Simulation summary

| compound | symmetry | case | functional | surface energy per unit area [J/m^2] |
|---|---|---|---|---|
| Ba4Al2Te2S5 | P4/mbm | (201) surface | r²SCAN | 0.6 |